Simulation summary

| Crystal | Symmetry | System | Functional | Remark | Result |
|---|---|---|---|---|---|
| Al2V2O7 | C2/c | - | PBEsol | without LO-TO splitting | top zone-centre optical mode 906 cm-1 |
| AuZn(001) surface | P213 | film thickness 10.0 Å | LDA | - | electronic DOS in a window of about ±0.2 eV centered on the Fermi energy 0.296 states/eV per atom |
| IrPd2Zn5 | I4/mmm | neutral Ir monovacancy, 32 atoms/cell | optB88-vdW | - | electronic DOS in a window of about ±0.4 eV centered on the Fermi energy 0.303 states/eV per atom |
| La2Au4Ag3 | - | film with its surfaces parallel to the (001) planes, thickness t ≈ 7 Å (ordered-cell indices), Cu substitution at the outermost Au sites | HSE06 | - | computed band gap Eg 0.00 eV |
| Cu3Sn | I4/mmm | neutral C interstitial, 32-atom host supercell, Sn-rich regime | HSE06 | doubtful: it includes the strain energy of another functional's geometry | E_f 3.86 eV |
| ZrNb2N3 | R32 | neutral Nb vacancy (site 1 of 2), 48-atom cell, from the pure elements | r2SCAN+SOC | doubtful: it includes the strain energy of another functional's geometry | E_f 3.40 eV |
| CaHSBr | P63mc | (11-20) surface, 4.3 Å film | HSE06 | - | computed band gap Eg 5.42 eV |
| Rb5RaK4Cu2Sb4 | Cm | closely spaced impurity pair | r²SCAN | doubtful: the moment doesn't fit the electron count, so bands are partly filled on this k-mesh | total spin moment per cell 1.494 μB; largest local magnetic moment (spin contribution) 0.064 μB |
| Ga2Al2NP3(11-20) surface | P3m1 | film thickness 5.5 Å | PBEsol+D3 | - | electron affinity χ 4.20 eV |
| BaRu2BP(100) surface | I4mm | film thickness 8.0 Å | HSE06 | doubtful: it includes the strain energy of another functional's geometry | surface energy σ 1.73 J m⁻² |
| Ti4GeN3 | P63/mmc | C-on-N substitution (site 1 of 2), C doping level: 16.7% | LDA | - | electronic DOS in a window of about ±0.4 eV centered on the Fermi energy 0.423 states/eV per atom |
| Ti2Pt3Cu3(10-10) surface | R32 | film thickness 10.1 Å | HSE06 | - | WF 4.36 eV |
| LaPd2Al4Si | P4/nmm | Sn substituting for Si, 1 in 4 | r²SCAN | - | lattice parameter a 6.022 angstrom; lattice parameter c 8.325 angstrom; mean dopant–neighbour distance over the 5 closest atoms 2.762 angstrom; change in cell volume per atom 1.982 % |
| Sr2IrIn2 | C2/m | - | MACE-MPA-0 (machine-learned potential) | - | ΔEf -0.40 eV per atom |
| Ta2Si | I4/mcm | Pd-on-Ta substitution, 1/16 substitution | r2SCAN+D3(BJ)+SOC | - | electronic DOS in a window of about ±0.4 eV centered on the Fermi energy 0.486 states/eV per atom |
| CaAuGa | C2/m | - | r2SCAN+SOC | - | computed band gap Eg 0.00 eV |
| VMoC | Pca21 | - | r²SCAN | - | electronic DOS in a window of about ±0.4 eV centered on the Fermi energy 0.535 states/eV per atom |
| Rb2AgRhCl6 | - | film with its surfaces parallel to the (10-10) planes, thickness t ≈ 12 Å (ordered-cell indices), Na substitution at the outermost Rb sites | HISS | - | E_vac − E_VBM 7.24 eV |
| La6CoTe2 | P31m | Ba-on-La substitution (13-fold site), 1/18 substitution | MS-B86bl | - | electronic DOS in a window of about ±0.4 eV centered on the Fermi energy 1.056 states/eV per atom |
| K3InBr4 | I4/mmm | - | LDA | - | elastic constant C44 4.65 GPa; Voigt-Reuss-Hill Poisson ratio ν_VRH 0.318; polycrystalline longitudinal sound velocity 3.255 km/s; speed of sound (shear waves, polycrystal) 1.681 km/s; Debye temperature derived from elastic moduli 176.5 K |
| CaCu2Al | R3m | - | SevenNet-0 (machine-learned potential) | - | isotropic shear modulus μ (Hill approximation) 23.05 GPa; Hill-averaged Young's modulus 60.75 GPa; elastic constant C11 106.9 GPa; elastic constant C12 48.89 GPa; elastic constant C13 26.70 GPa; elastic constant C33 88.87 GPa |
| post-perovskite MgGeO3 | - | Pt-on-Ge substitution, 1/6 substitution | r2SCAN+rVV10 | - | substitution energy E_sub 3.55 eV |
| Mg2Rh2Si | P4/mbm | - | optB88-vdW | - | electronic DOS in a window of about ±0.4 eV centered on the Fermi energy 0.402 states/eV per atom |
| WAl5 | C2/c | - | SG4 | - | electronic DOS in a window of about ±0.4 eV centered on the Fermi energy 0.266 states/eV per atom |
| BaYZn2Ge2(11-20) surface | P-3m1 | film thickness 6.4 Å | rev-vdW-DF2 | - | WF 3.79 eV |
| SrAu2Al2 | - | (100) film, about 9 Å thick (on the ordered crystal's own axes), with Ge for the outermost Al | PBEsol | doubtful | electronic DOS in a window of about ±0.2 eV centered on the Fermi energy 0.514 states/eV per atom |
| Ti2ZrMoTe8 | - | neutral Te vacancy (next to 2 Ti and 1 Zr) in a sheet, 24-atom cell | r²SCAN | not the ground state | electronic DOS in a window of about ±0.4 eV centered on the Fermi energy 0.302 states/eV per atom; spin polarization near the Fermi level 25.82 %; total spin moment per cell 6.04 μB; largest local magnetic moment (spin contribution) 2.069 μB |
| Sr2NiZn2P3 | P63/mmc | - | r2SCAN+rVV10 | - | electronic DOS in a window of about ±0.4 eV centered on the Fermi energy 0.312 states/eV per atom; largest local magnetic moment (spin contribution) 0.242 μB |
| Mg3La3AuIn2 | P31m | Hg-on-In substitution, 1/12 substitution | r²SCAN | - | substitution energy E_sub 0.24 eV |
| NiAg8In5 | Pm | neutral Ni-on-Ag antisite (site 7 of 8), 28-atom cell, from the pure elements | r²SCAN | - | E_f 0.40 eV |
| Sc5CoAg4(110) surface | P4/mmm | film thickness 4.6 Å | r2SCAN+rVV10 | - | surface energy σ 1.44 J m⁻² |
| Ba2MgSn6(10-10) surface | P-3m1 | film thickness 12.0 Å | PBEsol | - | surface energy σ 0.48 J m⁻² |